DFT results

Calculations on gamma-titanium monohydride in P4<sub>2</sub>/mmc, no. 131 with DFT (r2SCAN) yield a ρ<sub>calc</sub> of 4.10 g/cm³, an E<sub>compound</sub> − E<sub>competing</sub> phases of -8 meV per atom, an E<sub>coh</sub> per atom of 3.93 eV atom⁻¹ and a total density of states (TDOS) at E<sub>F</sub> of 0.44 per eV per atom.
Calculations on orthorhombic Rb<sub>2</sub>AgNbTe<sub>4</sub> in Fddd, no. 70 with r2SCAN+rVV10 yield a ρ<sub>calc</sub> of 4.90 g/cm³, an E<sub>compound</sub> − E<sub>competing</sub> phases of -11 meV per atom and an E<sub>coh</sub> per atom of 3.47 eV atom⁻¹.
With r2SCAN+rVV10, we obtain for monoclinic Sn<sub>2</sub>GeCl<sub>6</sub> in P2<sub>1</sub>/c, no. 14 a ρ<sub>calc</sub> of 3.70 g/cm³ and an E<sub>coh</sub> per atom of 3.21 eV atom⁻¹.
Calculations on cubic Er<sub>2</sub>MgZr in Fm-3m, no. 225 with DFT (r2SCAN) yield a ρ<sub>calc</sub> of 7.00 g/cm³, an E<sub>compound</sub> − E<sub>competing</sub> phases of 158 meV per atom and a total density of states (TDOS) at E<sub>F</sub> of 0.89 per eV per atom.
With DFT (r2SCAN), we obtain for CaHf2TiN4 in R-3m a ρ<sub>calc</sub> of 8.87 g/cm³, an E<sub>compound</sub> − E<sub>competing</sub> phases of 25 meV per atom, an E<sub>coh</sub> per atom of 6.68 eV atom⁻¹ and a total density of states (TDOS) at E<sub>F</sub> of 0.25 per eV per atom.
With DFT (r2SCAN), we obtain for LaRuSi in P4/nmm a ρ<sub>calc</sub> of 6.86 g/cm³, an E<sub>compound</sub> − E<sub>competing</sub> phases of -32 meV per atom, an E<sub>coh</sub> per atom of 5.81 eV atom⁻¹ and a total density of states (TDOS) at E<sub>F</sub> of 0.73 per eV per atom.
Calculations on trigonal TaMo<sub>2</sub>S<sub>6</sub> in P3m1, no. 156 with DFT (r2SCAN) yield a ρ<sub>calc</sub> of 5.38 g/cm³, an E<sub>compound</sub> − E<sub>competing</sub> phases of 20 meV per atom, an E<sub>coh</sub> per atom of 5.14 eV atom⁻¹ and a total density of states (TDOS) at E<sub>F</sub> of 0.21 per eV per atom.
Calculations on MnGe3Te4 in R3m with DFT (r2SCAN) yield a ρ<sub>calc</sub> of 6.07 g/cm³, an E<sub>compound</sub> − E<sub>competing</sub> phases of 54 meV per atom and an E<sub>coh</sub> per atom of 3.14 eV atom⁻¹.
With DFT-LDA, we obtain for CaGeN2 in Pna21 a ρ<sub>calc</sub> of 4.51 g/cm³.
Experiment gives MgCu2 (Fd-3m) a density of 5.76 g/cm³ (single crystal, 298 K). With DFT (r2SCAN), we obtain for cubic Laves phase MgCu<sub>2</sub> a ρ<sub>calc</sub> of 5.97 g/cm³, an E<sub>compound</sub> − E<sub>competing</sub> phases of -56 meV per atom, an E<sub>coh</sub> per atom of 3.29 eV atom⁻¹ and a total density of states (TDOS) at E<sub>F</sub> of 0.39 per eV per atom.
With r2SCAN+rVV10, we obtain for RbLiCl2 in P4/nmm a ρ<sub>calc</sub> of 2.68 g/cm³, an E<sub>compound</sub> − E<sub>competing</sub> phases of 3 meV per atom and an E<sub>coh</sub> per atom of 3.47 eV atom⁻¹.
Calculations on rhombohedral V<sub>3</sub>Rh in R-3m, no. 166 with r2SCAN+rVV10 yield a ρ<sub>calc</sub> of 7.83 g/cm³, an E<sub>coh</sub> per atom of 5.22 eV atom⁻¹ and a total density of states (TDOS) at E<sub>F</sub> of 1.121 per eV per atom.